First-principles data

LuPd2Th (Amm2, No. 38) / r²SCAN / closest Th–Pd contact distance 2.89 Å / closest Lu–Pd contact distance 2.94 Å